First-principles data

* SiH3SiH2 adsorbed on Si-terminated CoSi2(111) precovered with 2.7 Me-amd per nm², 1.49 nm² cell, Me-amd: N,N'-dimethylacetamidinate: optB88-vdW//rev-vdW-DF2 (remark: the same calculation in rev-vdW-DF2 missed its lab check on clean surfaces; the layer rearranges into a higher form than its reference, and a lower one may exist; a bond is so stretched that an adsorbate may be little more than its pieces; the layer has a lower arrangement that the search missed; the clean surface was searched harder than the layer; the clean surface's cell may differ in width) ΔΔE_ads vs. clean surface (positive = weaker binding) 0.35 eV
* 4H-SiC (P63mc), Cl on C's site next to Ti on Si's site, 4H polytype, charge +1, spin 1, on the quasi-cubic site of C and the quasi-cubic site of Si, about Cs symmetry, nucleus: Si with 4 C at 1.87 to 1.90 Å, 4.8 Å from the atom with the most spin, mean of 2 alike: r2SCAN on HSE06 geometries (remark: the ground state is unsure; the isotropic part lacks core polarization) A_iso(²⁹Si) -16.1 MHz, silicon-29 dipolar hyperfine coupling constant (A∥ − A_iso)/2 -0.85 MHz
* α-cristobalite SiO2(101) surface with 4.9 NH2 groups per nm², surface N atom (bonded to 2 H and Si, and to Zr of the adsorbate; 0.4 Å below the adsorbate-free surface's top heavy atom) beside the adsorbed product of the step N-H* + Zr(NMe2)4 → N-Zr(NMe2)3* + HNMe2, surface coverage 0.61 nm⁻²: r2SCAN ΔSCF on r2SCAN+rVV10 geometries (remark: its lab check passed, but had no case like this; one of several forms of this termination; the surface is metastable, as it has a lower form; the product may have lower forms) BE(N 1s) relative to E_vac of the surface prior to adsorption (single-line experimental calibration) 403.37 eV
* ordered Hf0.5Zr0.5O2 (Pc), La substitutional on Hf paired with a F substitutional on O, polar orthorhombic phase, Hf and Zr in alternate (001) planes, charge -2, on the O site with 2 Zr at 2.04 to 2.16 Å and 1 Hf at 2.13 Å, atom: Zr with 6 O at 2.10 to 2.54 Å and 1 F at 2.17 Å, 2.2 Å from the defect: r2SCAN ground-state partial charge on zirconium from Bader analysis 2.19 e, defect-induced change in the Bader charge on zirconium -0.48 e
* fluorinated monoclinic HfO2(001), with 7.6 bridging F per nm², C atom (bonded to 3 C and Ru; one of 2 alike) of intact adsorbed Ru(EtCp)2, coverage 0.95 per nm²: r2SCAN+rVV10 (remark: one of several forms of this termination; the surface is metastable, as it has a lower form) shortest C–C bond length 1.43 Å, length of the longest carbon–carbon bond 1.50 Å, r(C-Ru) 2.19 Å, vertical distance above the highest heavy atom of the adsorbate-free surface 4.5 Å
* Co at the coincidence interface of Cu(111) with two sheets of 2H-MoS2, most open Cu site, solute density 1/1.04 nm⁻², coincidence cell 19:12, twist 6.6°, ε(MoS2) = -0.2%, -0.2%: r2SCAN+rVV10 (remark: not checked against measurements; an idealized interface, with no sites tried inside the MoS2; the solute relaxes over 1 Å off that site) E_seg relative to a substitutional site in bulk Cu (negative if bound) -0.04 eV
* CH2OH on CO-precovered Ru(10-15) (8.9 CO/nm²), 1.35 nm² surface supercell: r2SCAN+rVV10//rev-vdW-DF2 (remark: the same calculation in rev-vdW-DF2 missed its lab check on clean surfaces; the search may have missed a lower arrangement of the layer) formation energy w.r.t. CH4(g) + H2O(g) + H2(g) 0.60 eV, ΔΔE_ads vs. clean surface (positive = weaker binding) 0.29 eV
* clean W(110), surface W atom (bonded to H and 10 W, and to 2 C of the adsorbate; 0.1 Å above the adsorbate-free surface's top heavy atom) beside intact adsorbed butanal, surface coverage 0.88 nm⁻²: PBEsol ΔSCF on r2SCAN+rVV10 geometries (remark: its lab check passed, but had no case like this) binding energy of the W 4f7/2 photoemission line (zero at the Fermi level, calibrated using one measured line) 31.39 eV, XPS chemical shift of W 4f7/2 from the substrate component 0.00 eV
* amorphous MgSiO3, reaction Mg-O + NH3 → Mg-NH2 + H-O of one molecule with one Mg-O bond, at one 1.88 Å bond picked for a low product, with the attacked Mg bonded to 4 O, and the leaving O to 1 Si and 2 Mg at angles of 118° and 119° to the bond: transition-state theory on r2SCAN+rVV10 (remark: not checked against measurements; a learned potential made the glass; other bonds change too; may be several orders of magnitude too high; the search is unsure in glasses with a metal; the attacked bond doesn't fully break; no tunnelling or back reaction) common logarithm of the rate constant in s⁻¹ at T = 25 °C, given a molecule neighboring the bond -22.3, log10 of the number of reactions per bond per second at 25 °C when equilibrated with the gas at 1 bar -22.3
* bilayer of GaSe-type GaInS2 (S-Ga-In-S from the bottom) on GaSe in AbbA CaaC stacking, stacking listed bottom to top, anions in uppercase, layers strained to a common in-plane lattice constant: optB86b-vdW (remark: not checked against measurements) VBM relative to the vacuum level above -6.164 eV, CB edge position vs. top vacuum level -4.854 eV
* amorphous In-Ga mixed oxide with a molar In-to-Ga ratio of 1:2, Ga atom (bonded to 4 O; 3.38 Å from the defect) at an O vacancy holding one H (charge +1; as H on metal; the missing O was bonded to 1 In and 3 Ga; nearest metals Ga at 1.9 Å, Ga at 1.9 Å, Ga at 2.2 Å, In at 2.3 Å and Ga at 3.4 Å): HSE06 on r2SCAN geometries (remark: such values missed their lab check; a learned potential made the glass) ⁷¹Ga NMR quadrupolar coupling parameter C_Q 16.9 MHz
* H-covered Si(110) surface, loss peak (mostly the Si-H stretch of SiH bonded to Ge and two Si) in the infrared difference spectrum (after less before, reacting groups only, field normal to the surface, 20 cm-1 line width) of the step H* + H* → H2(g) (at two bonded surface atoms (Ge-H and Ge-H)), 1.3 nm² supercell: r2SCAN+rVV10 (remark: not checked against measurements; the product may have lower forms) lost infrared intensity, normalised to one cell and quoted for a single line of matching height 11 km/mol
* hydroxylated α-Al2O3(0001), with 15.3 bridging OH per nm², band of the symmetric Si-C stretch of CH3 bonded to Si (one mode per cell) at the reacting site before the step O-SiMe3* + TiCl4 → O-TiCl3* + SiMe3Cl (earlier: SiMe3(NMe2) binds at O-H and loses NMe2 as HNMe2), 1.4 nm² cell: r2SCAN+rVV10 (remark: such values missed their lab check in r2SCAN+rVV10) harmonic normal-mode frequency 639 1/cm
* fluorinated anatase TiO2(101), with 5.2 terminal F and 5.2 bridging F per nm², C atom (bonded to H and 2 O) of intact adsorbed HCOOH, coverage 0.86 per nm²: PBEsol ΔSCF on r2SCAN+rVV10 geometries (remark: not checked against measurements; less sure, as electrons probably drifted into a level that the hole pulls down) C 1s XPS peak shift on the binding-energy scale (zero at C bonded to H and 2 O in gas-phase HCOOH) 0.14 eV
* single Rh adatom at an A step (with a square microfacet) of Ag(111): transition-state theory on PBEsol with r2SCAN+rVV10's prefactor (remark: the same calculation in r2SCAN+rVV10 missed its lab check on barriers; the adatom is metastable, as it's lower once it enters or rearranges the surface) per-path rate constant for adatom hopping on the terrace at 25 °C 2.6e+10 s⁻¹, per-path rate constant for adatom hopping on the terrace at 100 °C 5.8e+10 s⁻¹
* MoN (Pnma), Cl at a vacancy trap on the Mo sublattice, Cl environment: 5 Mo + 6 N, off-lattice host N: r2SCAN (remark: rough, from a coarse k-mesh) defect relaxation volume 12.5 Å^3